Simulation summary

r²SCAN on HSE06 geometries gives Ni on Si's site in zinc-blende SiGe (space group F-43m) (an ordered alloy, charge +1, spin 1/2, about C3v symmetry, nucleus: Ge with 1 Ni at 2.34 Å and 3 Si at 2.39 to 2.43 Å, 2.34 Å from the atom with the most spin, mean of 3 alike) (remark: sensitive to the k-mesh) a local spin population from Voronoi analysis of 0.025 electrons.
r²SCAN+rVV10 on rescaled r²SCAN geometries predicts that C(i) diffusion in cubic Mo3Al (space group No. 223) (remark: not checked against measurements) has a migration energy for three-dimensional diffusion excluding zero-point energy of 0.64 eV and a migration energy Em for three-dimensional diffusion including r2SCAN ZPE of 0.60 eV.
r2SCAN predicts that an O vacancy with added 2 H near the interface of Al-doped HfO2/SiO2 on Si(001) (0.5 Å into the amorphous SiO2 from interface 2, the first interface of SiO2 with HfO2) (remark: one site in one model; one charge is only metastable; the passivant doesn't stay bonded at the defect; the same calculation in HSE06 missed its lab check) has an Et − Ev (+2/0), Si of -0.64 eV.
LAK on r²SCAN geometries predicts that an O atom (bonded to 1 In, 1 Ga and 1 Zn; 3.04 Å from the defect) at an O vacancy (charge +2; the missing O was bonded to 2 In and 1 Ga; nearest metals In at 2.3 Å, In at 2.3 Å, Ga at 3.2 Å, Ga at 3.3 Å and Ga at 3.3 Å) in amorphous In-Ga-Zn-O (In:Ga:Zn = 1:1:2) (remark: such values missed their lab check; a learned potential made the glass; includes a lasting rearrangement of the glass) has a ¹⁷O quadrupole coupling constant (C_Q) of 4.79 MHz.
HSE06 predicts that N(O)-Al(Mg) in rocksalt magnesium monoxide (charge +1, spin 1/2, about C2v symmetry, nucleus: Mg with 5 O at 2.10 to 2.11 Å and 1 N at 2.24 Å, 2.24 Å from the atom with the most spin) (remark: the isotropic part lacks core polarization) has an isotropic HFCC of magnesium-25 of 2.22 MHz and an axial component b of the ²⁵Mg hyperfine tensor (A∥ = A_iso + 2b) of -0.17 MHz.
r²SCAN + Kubo-Greenwood on PBEsol geometries predicts that randomly placed S atoms on Al sites in CuAl2 (space group I4/mcm) (2.9 per 100 lattice sites, or 4% of the Al sites, atoms at rest, averaged over directions) (remark: many defects may have changed form on relaxing) has a residual resistivity ρ0 of 26.2 μΩ-cm and a residual resistivity per unit defect concentration of 9.2 μΩ cm per % of sites.
r2SCAN gives Ga on Si's site next to Mg on Si's site in alpha-quartz SiO2 (space group P3221) (in its lowest form at each charge) (remark: the pair may not be bound; depends on the cell's size; its two charges lie on unlike sites or axes; not checked against measurements) a pressure coefficient of the energy separation from the VBM up to the (-1/-2) level of -27 meV/GPa and a pressure derivative of the (-1/-2) level depth below the conduction-band minimum of 120 meV/GPa.
r²SCAN+rVV10 gives S adsorbed on clean ZrN(100), coverage 19.1 nm⁻² (simulation cell with a 0.84 nm² cross-section parallel to the surface) (remark: a rebuilt layer, which a real surface needn't reach; the slab may be too thin) a no. of broken back bonds (whole cell) of 45.
r²SCAN+rVV10 predicts that the reaction Si-O + H2S → Si-SH + H-O of one molecule with one Si-O bond in FSG dielectric (SiOF) with [F] = 7 at.% (Si36F8O68) (single reaction site picked for a low TS: breaking bond 1.63 Å, first shell of attacked Si 4 O, first shell of leaving O 2 Si, angle at leaving atom 132°) (remark: not checked against measurements; the glass is a bond-switching model) has a pre-reaction complex (PRC) formation energy from the free gas molecule and the empty glass host of -0.49 eV.
ωB97X-D3(BJ) gives the gas-phase oxidative addition Ir(EtCp)(CO) + CH4 → IrH(EtCp)(CH3)(CO) an internuclear distance R(C-H) of the ruptured bond in the reaction product of 2.40 Å, a MBO(C···H) for the cleaved bond in the product of 0.03, a r(Ir–C) for the bond formed in the product of 2.10 Å, a Mayer bond index for the Ir-C bond formed in the product of 0.91, a r(Ir–H) for the bond formed in the product of 1.58 Å and a Mayer bond index for the Ir-H bond formed in the product of 0.88.
transition-state theory with Eckart tunneling on PW6B95-D3(BJ)//ωB97X-D3(BJ) gives the gas-phase ligand exchange Cu(iPr-amd) + SiH2Cl2 → CuH + SiHCl2N(C(CH3)(NCH(CH3)2))(CH(CH3)2) (iPr-amd: N,N'-diisopropylacetamidinate) (remark: not checked against measurements; overstated, as the saddle lies below the reactants) a log10 k_HPL at 100 °C (k in cm³/molecule/s) of -15.3, a log10 k_HPL at 200 °C (k in cm³/molecule/s) of -15.5, a log10 k_HPL at 300 °C (k in cm³/molecule/s) of -15.6 and a log10 k_HPL at 400 °C (k in cm³/molecule/s) of -15.6.
r2SCAN gives an extra carbon atom in an interstitial position near the SiO2/SiC(1-100) boundary (4H polytype) (d = 0.6 Å from interface 2 (a-SiO2 side), C_1O_1 neighbour shell at q = +2, C_1Si_2 at q = -2) (remark: one site in one model; one charge is only metastable; not converged with the cell's size; the same calculation in HSE06 missed its lab check) a thermodynamic transition level ε(-1/-2) relative to the 4H-SiC valence band maximum of 2.81 eV.
r2SCAN gives an In atom (bonded to 6 O; 2.93 Å from the defect) at interstitial H (charge -1; as a hydroxyl; nearest metals In at 2.4 Å, Zn at 2.5 Å, In at 2.7 Å, In at 2.9 Å and In at 2.9 Å) in amorphous indium zinc oxide with an atomic In:Zn ratio of 5:1 (remark: such values missed their lab check, which had only other elements; a learned potential made the glass; it may ionize in a larger cell; metals trap two of the electrons, and in HSE06 such forms are almost never as stable as charge +1) an indium-115 quadrupolar coupling C_Q of 357 MHz and a quadrupolar asymmetry parameter ηQ of 0.89.
HSE06 on r²SCAN geometries gives an O atom (neighbours Ga at 1.81 Å (which has 3 O), Ga at 1.82 Å (4 O), Zn at 2.05 Å (5 O); 3.06 Å from the defect) at an O vacancy holding one H (charge 0; as H on metal; the missing O was bonded to 2 Ga and 1 Zn; nearest metals Ga at 1.6 Å, Ga at 1.9 Å, Zn at 2.3 Å, Ga at 3.0 Å and Ga at 3.3 Å) in amorphous gallium zinc oxide with an atomic Ga:Zn ratio of 5:1 (remark: a learned potential made the glass; this form is never the stable one in HSE06) a s-projected atomic spin population (PAW sphere) of 0.003 electrons and an on-site p spin magnetisation within the PAW radius of 0.055 electrons.
ωB97M-V with measured sublimation enthalpies predicts that the reaction RhCp(CO)2(g) + 25/4 O2(g) → Rh(s) + 5 CO2(g) + 2 CO(g) + 5/2 H2O(g) (remark: this method missed its lab check) has an enthalpy change of the reaction at 298 K of -27.14 eV.
r²SCAN+rVV10 predicts that a surface In atom (bonded to 5 O, and to O of the adsorbate; 1.3 Å below the adsorbate-free surface's top heavy atom; one of 3 alike) beside the adsorbed product of the step OH* + H2O2 → OOH* + H2O on hydroxylated bixbyite In2O3(111), with 3.4 bridging OH per nm² (coverage 0.56 per nm²) (remark: the product may have lower forms) has a smallest bond length d(In–O) of 2.09 Å, a longest In-O bond distance of 2.30 Å and an indium–oxygen bond distance to the adsorbate of 2.29 Å.